Calculated properties

We ran DFT-HSE06 on Ca10N4SeS3 [P1] and found that its formation energy is -1.37 eV per atom. We ran N12 on tetragonal AlAuTe2 [I-42d] and found that its volume is 29.5 Å³ per atom. We ran DFT (LDA) on tetragonal PdPtNi2GeTi [P4mm] (remark: doubtful: it includes the strain energy of another functional's geometry) and found that its energy of mixing from Pd2Ni2GeTi and Pt2Ni2GeTi in the P4mm structure is 24.79 meV/atom. We ran DFT-PBEsol on a Li_{Cu} center (next to 2 Cu and 10 Pd) in orthorhombic Cu3Pd5 [Cmmm] (1 out of 12) and found that its substitution energy is -0.64 eV. When a Si_{Ru}^{0} center in tetragonal IrRuCaSi2 [I-4m2] (25 atoms per supercell) is calculated with r²SCAN-L, the density of states within about 0.4 eV of the Fermi level is 0.415 states/eV per atom. We ran DFT-PBEsol on orthorhombic CuBa2O3 [Immm] and found that its lattice constant a is 3.765 Å, its lattice constant b is 4.088 Å and its lattice constant c is 12.90 Å. We ran r²SCAN+rVV10 on tetragonal Zn3BeS4 [I-42m] and found that its hole mass (harmonic mean over directions) is 0.444 m_e. We ran DFT-HSE06 on a Vac_{Si}^{0} center (next to 6 Ni, 1 Ru and 6 Si) in rhombohedral Ni3RuSi4 [R3] (32 atoms per supercell) and found that its density of states within about 0.4 eV of the Fermi level is 0.222 states/eV per atom.